We ran r2SCAN on orthorhombic Ba2 Ca1 Ge4 Ir4 in Cmcm and found that its Drude plasma energy ħΩ_p is 2.33 eV, its rms Fermi velocity ⟨v_F²⟩^(1/2) is 3.12 ×10⁵ m/s, its bulk resistivity × electron mean free path is 30.8 ×10⁻¹⁶ Ω m², its min. plasma freq. is 1.14 eV, its Drude plasma energy (maximum over directions) is 3.14 eV and its ρλ along the most favorable axis is 19.6 ×10⁻¹⁶ Ω m².
When monoclinic Ag2 Bi7 Cu3 Pb3 S16 in P2_1/m is calculated with r2SCAN, the energy above hull (E_hull) is 0.0 meV atom⁻¹, the energy of cohesion is 3.30 eV atom⁻¹, the crystallographic density Dx is 6.81 g/cc and the SOC-corrected formation energy is -0.333 eV atom⁻¹. In experiments on it, the density is 6.899 g/cm³ (berryite, calculated from X-ray cell).
When triclinic Mn1 O8 Os2 in P-1 is calculated with r2SCAN+rVV10, the n(Mn 3d) per atom summed over filled states is 5.0, the Mn 3d-band center vs. VBM (occupied states) is -3.05 eV, the n(Os 5d) per atom summed over filled states is 4.9, the Os 5d-band center vs. VBM (occupied states) is -6.48 eV, the n(O 2p) per atom summed over filled states is 4.7 and the O 2p-band center vs. VBM (occupied states) is -4.83 eV.
We ran r2SCAN on the 193Ir Mössbauer parameters of tetragonal Ca1 Ir2 Ni4 in I4/mmm and found that its Ir isomer shift relative to Ir metal is 1.33 mm/s.
When monoclinic Ba4 Mg1 O12 Pu3 in C2/m is calculated with HSE06, the calculated VBM–CBM gap is 2.3 eV.
When tetragonal Co1 Ga2 Mn1 Rh2 Ti2 in P-4m2 is calculated with r2SCAN, the bulk modulus B0 is 162 GPa.
When Ca4PtCu in C2/c is calculated with r2SCAN, the nearest-neighbour Ca–Pt distance is 2.92 Å and the nearest-neighbour Ca–Cu distance is 3.00 Å.
When cubic Ga2 Pd6 Sr3 in Im-3m is calculated with r2SCAN, the orbital-resolved DOS at EF for Sr 4d (eV⁻¹ per Sr atom) is 0.45, the orbital-resolved DOS at EF for Pd 4d (eV⁻¹ per Pd atom) is 0.19, the orbital-resolved DOS at EF for Ga 4s (eV⁻¹ per Ga atom) is 0.047 and the orbital-resolved DOS at EF for Ga 4p (eV⁻¹ per Ga atom) is 0.48.
We ran r2SCAN+U on orthorhombic Al1 F5 Ni1 in Immm and found that its c-axis hole mass mh,c is 4.2 m₀, its b-axis hole mass mh,b is 9.0 m₀ and its mh* (∥ a) is 26 m₀.
We ran r2SCAN on tetragonal Ga2 Hf1 Rh5 Y2 in P4/mbm and found that its worst-axis resistivity scaling figure of merit ρ0 × λ is 48.8 ×10⁻¹⁶ Ω m².
When monoclinic (H3O)Ga(H5O2)F5·2H2O in Pc is calculated with r2SCAN + spin-orbit coupling, the spin-orbit-induced spin splitting in the valence band is 0.00 meV and the spin-splitting energy ΔE (CB) is 0.00 meV.
We ran r2SCAN+rVV10 on orthorhombic Mn1 S3 Sn1 in Pnma and found that its orbital-resolved DOS at EF for Mn 3d (eV⁻¹ per Mn atom) is 0.28, its orbital-resolved DOS at EF for Sn 5s (eV⁻¹ per Sn atom) is 0.056, its orbital-resolved DOS at EF for Sn 5p (eV⁻¹ per Sn atom) is 0.063 and its orbital-resolved DOS at EF for S 3p (eV⁻¹ per S atom) is 0.17.